First-principles data

Task: estimate the WC result for PtAlIn (P4/nmm, no. 129) (periodic 1/1 multilayer).
Answer: mean atomic volume 19.3 Å^3/atom